Simulation summary

| formula | case | method | remark | isotropic ¹⁷O hyperfine coupling [MHz] | principal ¹⁷O hyperfine value (smallest in size) [MHz] | principal ¹⁷O hyperfine value (middle in size) [MHz] | principal ¹⁷O hyperfine value (largest in size) [MHz] |
|---|---|---|---|---|---|---|---|
| amorphous InGaZnO4 of low density (4.75 g/cm³) | O atom (neighbours Zn at 1.92 Å (which has 4 O), In at 2.12 Å (4 O), In at 2.31 Å (4 O), In at 2.32 Å (6 O); 3.49 Å from the defect) at an O vacancy holding one H (charge 0; as H on metal; the missing O was bonded to 3 In; nearest metals In at 2.3 Å, In at 2.3 Å, In at 3.0 Å, Zn at 3.2 Å and Ga at 3.2 Å) | LAK on r2SCAN geometries | not checked against measurements; a learned potential made the glass; this form is never the stable one in HSE06 | -110 | -95.0 | -95.0 | -141 |